Simulation summary

r2SCAN+rVV10 run on Hf0.5Zr0.5O2 (polar orthorhombic Pca2₁) doped with Sc on 6.25% of the cation sublattice and charge-balanced by vacancies on 1.56% of O sites, clamped to the polar phase's (111) plane at -2% biaxial strain, in its own lowest orientation, one quasi-random Hf15Zr15Sc2O63 cell finished: effective coordination number of Sc = 6.3, average bond distance of Sc to its bonded neighbors = 2.122 angstrom, effective coordination number of Hf = 6.7, average bond distance of Hf to its bonded neighbors = 2.115 angstrom, effective coordination number of Zr = 6.7, average bond distance of Zr to its bonded neighbors = 2.128 angstrom